[r²SCAN] N5V4 (space group I4/m): ρ_calc = 5.591 g/cc, average distance from each atom to its closest neighbor = 1.959 Å, a = 6.394 Å, c-axis length = 3.978 Å, mean interatomic distance between vanadium and its 6 nearest neighbouring atoms = 2.009 Å
[r²SCAN] SeZr (space group P63/mmc): ρ_calc = 7.072 g/cc, average distance from each atom to its closest neighbor = 2.755 Å, mean interatomic distance between zirconium and its 8 nearest neighbouring atoms = 2.947 Å
[HSE06+D3] Bi4Sb2Se9 (space group C2/m): ρ_calc = 6.790 g/cc, average distance from each atom to its closest neighbor = 2.802 Å, a = 7.084 Å, lattice constant b = 12.28 Å, c-axis length = 10.06 Å, angle β between the conventional lattice vectors a and c = 90.05 degrees
[r²SCAN] Ge2Si4V3 (space group C2): ρ_calc = 5.768 g/cc, average distance from each atom to its closest neighbor = 2.493 Å, a = 4.613 Å, lattice constant b = 7.999 Å, c-axis length = 6.405 Å, angle β between the conventional lattice vectors a and c = 90.03 degrees
[PBEsol] Ag3Al2CoTi2 (space group C222): ρ_calc = 7.276 g/cc, average distance from each atom to its closest neighbor = 2.616 Å, a = 6.036 Å, lattice constant b = 6.861 Å, c-axis length = 5.866 Å, mean interatomic distance between aluminum and its 12 nearest neighbouring atoms = 2.820 Å
[r²SCAN] AgHgNb3 (space group Fmm2): ρ_calc = 10.64 g/cc, average distance from each atom to its closest neighbor = 2.842 Å, mean interatomic distance between silver and its 14 nearest neighbouring atoms = 3.094 Å, mean interatomic distance between mercury and its 14 nearest neighbouring atoms = 3.103 Å
[HSE06] Al4AsPSb2 (space group C2): ρ_calc = 3.772 g/cc, average distance from each atom to its closest neighbor = 2.470 Å, mean interatomic distance between arsenic and its 4 nearest neighbouring atoms = 2.471 Å, mean interatomic distance between phosphorus and its 4 nearest neighbouring atoms = 2.397 Å
[r²SCAN] Al2Bi2HfPt4Zr3 (space group C2): ρ_calc = 11.04 g/cc, average distance from each atom to its closest neighbor = 2.673 Å, a = 8.985 Å, lattice constant b = 12.68 Å, c-axis length = 6.350 Å, angle β between the conventional lattice vectors a and c = 134.9 degrees
[r²SCAN] GeSiTa14 (space group Cmmm): ρ_calc = 15.47 g/cc, average distance from each atom to its closest neighbor = 2.827 Å, a = 6.567 Å, lattice constant b = 13.12 Å, c-axis length = 6.563 Å, mean interatomic distance between germanium and its 8 nearest neighbouring atoms = 2.855 Å
[r²SCAN] NbV3O10 (space group P1): ρ_calc = 3.805 g/cc, average distance from each atom to its closest neighbor = 1.723 Å, a = 5.461 Å, lattice constant b = 5.462 Å, c-axis length = 6.244 Å, mean interatomic distance between niobium and its 6 nearest neighbouring atoms = 2.037 Å
[HSE06] As2Ca2PSr (space group Amm2): ρ_calc = 3.558 g/cc, average distance from each atom to its closest neighbor = 2.720 Å, a = 5.976 Å, lattice constant b = 13.70 Å, c-axis length = 7.947 Å, mean interatomic distance between calcium and its 6 nearest neighbouring atoms = 3.032 Å
[r²SCAN] AlPd2Pt (space group P4/mmm): ρ_calc = 12.37 g/cc, average distance from each atom to its closest neighbor = 2.727 Å, mean interatomic distance between platinum and its 12 nearest neighbouring atoms = 2.743 Å, mean interatomic distance between palladium and its 12 nearest neighbouring atoms = 2.743 Å
[r²SCAN] As2SbTe6Tl3 (space group C2/m): ρ_calc = 7.127 g/cc, average distance from each atom to its closest neighbor = 3.051 Å, a = 7.508 Å, lattice constant b = 12.99 Å, c-axis length = 8.275 Å, angle β between the conventional lattice vectors a and c = 107.6 degrees
[r²SCAN] CoNi12PdPt2 (space group Fmm2): ρ_calc = 11.32 g/cc, average distance from each atom to its closest neighbor = 2.474 Å, a = 8.330 Å, lattice constant b = 10.12 Å, c-axis length = 8.768 Å, mean interatomic distance between cobalt and its 12 nearest neighbouring atoms = 2.486 Å
[PBEsol] Ca2GdLi4Pb4Y (space group C2/m): ρ_calc = 6.696 g/cc, average distance from each atom to its closest neighbor = 2.949 Å, a = 16.88 Å, lattice constant b = 4.804 Å, c-axis length = 8.315 Å, angle β between the conventional lattice vectors a and c = 119.5 degrees
[PBEsol] Cd2MgS6Zn3 (space group Pm): ρ_calc = 4.090 g/cc, average distance from each atom to its closest neighbor = 2.373 Å, a = 6.808 Å, lattice constant b = 3.924 Å, c-axis length = 9.953 Å, angle β between the conventional lattice vectors a and c = 103.2 degrees